Calculated properties

We ran rev-vdW-DF2 on BH3 adsorbed on the Ru (10-11) facet (remark: this method missed its lab check) and found that its adsorption energy ΔE_ads (exothermic negative) is -3.01 eV.
We ran PBE0-D3(BJ)//ωB97X-D3(BJ) on Cl atom loss from gaseous MoOCl(OH) to form MoO(OH) (remark: not checked against measurements) and found that its bond dissociation energy at 0 K is 4.29 eV.
We ran DFT (PBEsol) on P42/nmc Hf0.75Zr0.25O2 containing 1.56% uncompensated V_O per O site (stress-free, Hf24Zr8O63 SQS supercell, one configuration) (remark: not checked against measurements) and found that its short lattice constant of the pseudocubic cell is 5.049 Å, its middle pseudocubic lattice parameter is 5.049 Å and its length of the longest pseudocubic cell edge is 5.166 Å.
When the reaction SiH3Cl(g) → SiH2Cl* + H* (dissociative adsorption) at two bonded surface atoms (bare Si and bare Si) on H/Si(110) surface, H-covered everywhere but the reaction site (surface supercell of 1.25 nm²) is calculated with transition-state theory on HSE06-D3(BJ)//r²SCAN+rVV10 (remark: r2SCAN+rVV10 missed its lab check on barriers), the common logarithm of the barrier-crossing frequency per free site, in s⁻¹, from the gas at 1 Torr and 400 °C is 3.6, the common logarithm of the barrier-crossing frequency per free site, in s⁻¹, from the gas at 1 Torr and 600 °C is 3.1, the common logarithm of the barrier-crossing frequency per free site, in s⁻¹, from the gas at 1 Torr and 800 °C is 2.9, the common logarithm of the barrier-crossing frequency per free site, in s⁻¹, from the gas at 1 Torr and 1000 °C is 2.7, the base-10 logarithm of the rate constant (s⁻¹) at 400 °C, with the adsorbed state as the initial state is 10.6 and the base-10 logarithm of the rate constant (s⁻¹) at 600 °C, with the adsorbed state as the initial state is 10.9.
We ran B2GP-PLYP-D3(BJ)//ωB97X-D3(BJ) on the gas-phase dissociative electron attachment e⁻ + thd → (CH3)3CCCHC(O)C(CH3)3 + O⁻ (parent molecule: the neutral radical of the 2,2,6,6-tetramethyl-3,5-heptanedionato ligand) (remark: not checked against measurements) and found that its thermochemical threshold at 0 K is 3.84 eV.
We ran PBE0-D3(BJ) on r²SCAN+rVV10 geometries on the reaction Si-O + H2O → Si-OH + H-O of one molecule with one Si-O bond in Hf2Si2O5N2 glass (attack on Si in one SiO4 unit, breaking a representative 1.59 Å bond to the O that bridges 1 Si and 1 Hf at 129°) (remark: barely checked against measurements; a learned potential made the glass; probably about 0.2 eV too low, to judge by coupled cluster on molecules; the search is unsure in glasses with a metal; the attacked bond doesn't fully break) and found that its ETS (vs. free gas + empty glass) is 2.02 eV.
When the reaction MoO2Br2 → MoO2Br* + Br* at a full inhibitor layer of bis(dimethylamino)dimethylsilane (bound by SiMe2(NMe2)2 → SiC6H17N2* + ½ H2; 2.0 per nm²) on bare Mo(110) (1.54 nm² cell, gas at 10 Pa) is calculated with transition-state theory on rev-vdW-DF2//r²SCAN+rVV10 (remark: not checked against measurements; from a constrained structure, not a true saddle; the inhibitors move aside, over an unknown barrier; the rate leaves out the wait in a deeper state, so may be far too fast; the top may be a constrained point on the way into the layer; with estimated vibrations), the log10 of the back-reaction rate constant in s⁻¹ at 400 °C is -12.5 and the log10 of the reaction probability at 400 °C is -0.1.
We ran ωB97M-V/SMD//B3LYP-D4 on the SiON wet-etch step in which HF and H3O⁺ jointly cleave the Si-O bond of the model cluster Si(NH2)2(OH)-OSiH3 in water (associative mechanism, 3 additional explicit waters, preformed etchant complex at 1 mol/L) (remark: this method missed its lab check; the change with temperature is unreliable; probably overstates the barrier, as another protonated group would leave first) and found that its Δ‡G at 80 °C (greatest increase from the reactants or any preceding local minimum) is 34.9 kJ/mol and its log10(k_Eyring/s⁻¹) per bond at 80 °C with 1 mol/L pre-associated etchant is 7.7.
We ran rev-vdW-DF2 on the dissociation of adsorbed CH3O into adsorbed HCHO and H on Cu(111) (remark: not checked against measurements) and found that its reaction energy for separately adsorbed reactants and products is 0.94 eV.
We ran DD-r²SCAN + one-dimensional multiphonon theory with HSE06 coupling on N replacing O (N_{O}) in wurtzite ZnO (net spin moment: 1 μB for charge 0, 0 μB for charge -1) (remark: this level is far from its measurements; such values missed their lab check badly, and real capture can be far faster) and found that its σn (direct multiphonon, 300 K, q = 0) is 4.7e-18 cm².
When an ordered monolayer of the aminosilane C16H37NSi (O-H* + R-SiMe2(NMe2) → O-SiMe2R* + HNMe2, R = dodecyl) on α-quartz SiO2(0001) slab with a geminal hydroxyl coverage of 9.7 OH/nm² (packing density 1.95 molecules/nm², 2 per supercell) is calculated with BEEF-vdW on rev-vdW-DF2 geometries (remark: not checked against measurements), the energy of reaction per attached molecule starting from the unfunctionalised substrate and the gas (negative if downhill) is -1.31 eV.
When the surface reaction WO(OH)* + H* ⟶ WO* + H2O* on the W(110) slab is calculated with rev-vdW-DF2 (remark: this method missed its lab check; the saddle is only one stage's, and another may be higher; DFT didn't follow the whole path), the Ea relative to separately adsorbed reactants is 2.44 eV.
When Pd2 Si2 Y1 [No. 139] (cell and coordinates from the r²SCAN meta-GGA) is calculated with PBEsol + Boltzmann transport with a constant mean free path (remark: not checked against measurements), the three-axis average of the transverse orbital MR at a field-mean free path product of 100 T nm is 0.75 %, the three-axis average of the transverse orbital MR at a field-mean free path product of 1000 T nm is 24 %, the longitudinal orbital MR (three-axis average, field × mean free path = 100 T nm) is 0.30 % and the longitudinal orbital MR (three-axis average, field × mean free path = 1000 T nm) is 12 %.
When a 4-atom W cluster on bare CoSi2(111), ending in a Si-Co-Si trilayer (lowest form found, unreacted with the surface) is calculated with RPBE (remark: the same calculation in r2SCAN+rVV10 missed its lab check; rests on an intact structure that is metastable against reacting with the surface), the energy per atom to break the cluster up completely into isolated adatoms on the surface is -0.50 eV, the adatom detachment energy (one atom, final state an isolated adatom) is 0.19 eV, the formation energy per atom relative to the bulk metal is 1.29 eV and the average binding energy per atom of the supported cluster, free-atom reference (positive = bound) is 6.37 eV.
When the reaction Si-N + NH3 → Si-NH2 + H-N of one molecule with one Si-N bond in hydrogenated amorphous silicon nitride (a-SiN:H, 20 at.% H, Si44N62H26 supercell) (at one 1.79 Å bond picked for a low transition state and for a low product, with the attacked Si bonded to 1 H and 3 N, and the leaving N to 1 H and 2 Si at angles of 109° and 136° to the bond) is calculated with PBE0-D3(BJ) on r²SCAN+rVV10 geometries (remark: the glass is a bond-switching model), the theoretical zone-centre energy gap of the cell prior to the molecule's arrival is 6.19 eV, the theoretical supercell band gap at Γ with the unreacted molecule nearby is 6.08 eV, the theoretical E_LUMO − E_HOMO at Γ for the TS cell is 6.07 eV and the theoretical supercell band gap at Γ in the product state is 5.98 eV.
When a regular O atom near the amorphous Al2O3/bixbyite In2O3(001) heterojunction (0.1 Å into the amorphous Al2O3 from interface 1, total charge +1, reaction: O-H → H on another O, sought towards the channel's middle) is calculated with HSE06 + transition-state theory with a kT/h prefactor (remark: one path at one site in one model; not checked against measurements), the log10(k_reverse [s⁻¹]) at 125 °C, incl. ZPE is 5.1 and the log10(k_reverse [s⁻¹]) at 400 °C, incl. ZPE is 8.5.